Computed values

Sr4GaSi3 (Pmm2), +1% uniaxial strain along [001], other dimensions held; r2SCAN; mean distance to the nearest neighbour 2.911 Å; shortest distance from Ga to its first shell of neighbours 2.553 Å; longest distance from Ga to its first shell of neighbours 2.553 Å